DFT results

ordered Ga$_{0.25}$Sc$_{0.75}$N in P$\bar{6}$m2, hexagonal / PBEsol / V/N: 12.7 A^3/atom
Al$_{2}$CoZr$_{6}$ in P$\bar{6}$2m, hexagonal, uniaxial strain ε = +3% along [11$\bar{2}$0] / PBEsol / V/N: 19.7 A^3/atom
ordered Hf$_{0.5}$Zr$_{0.5}$O$_{2}$ in Pc, monoclinic, at 8 GPa / PET-OMAD-S (machine-learned potential) / V/N: 10.9 A^3/atom
NiCoSi$_{4}$ in I4$_{1}$/amd, tetragonal / PBE / V/N: 13.0 A^3/atom
Ni$_{5}$CoMn$_{2}$ in Pmmm, orthorhombic / PBEsol / V/N: 10.7 A^3/atom
Li2TaPO6 in R3 / SevenNet-0 (machine-learned potential) / V/N: 9.1 A^3/atom
Pb2ZrTiO6 in Pmm2, -0.75% uniaxial strain along [100] / PBEsol / V/N: 13.6 A^3/atom
LaLiGeP$_{2}$ in Pmmm, orthorhombic / PBE / V/N: 19.6 A^3/atom